Computed values

| Crystal | Case | Method | Remark | Bader charge on F in the ground state [e] | Bader charge on F in the core-hole state, including the charge of the hole [e] | Bader electron gain ΔN of the adsorbate in response to core ionization (overestimates the transferred charge) |
|---|---|---|---|---|---|---|
| surface-fluorinated monoclinic HfO₂(001) bearing 7.6 bridging fluorine atoms per square nanometer | F atom (bonded to C, and to Hf of the surface) of intact adsorbed CF4, 0.95 nm⁻² coverage | r2SCAN on r2SCAN+rVV10 geometries | one of several forms of this termination; the surface is metastable, as it has a lower form | -0.67 | 0.06 | 0.06 |